Calculated properties

r²SCAN+rVV10 gives SrCd2SbAs (P21/m) a computed band gap of 0.39 eV.